Simulation summary

Within HSE06 hybrid DFT, substitutional Ni (Ni_C) in diamond (C) (charge -1, 3 unpaired electrons) (remark: its small supercell probably lowers the symmetry; from a small supercell, whose images affect the defect strongly) is found to have an on-site force constant of Ni (softest direction) of 37.8 eV/Å², an on-site force constant of Ni (intermediate direction) of 38.0 eV/Å² and an on-site force constant of Ni (stiffest direction) of 38.0 eV/Å².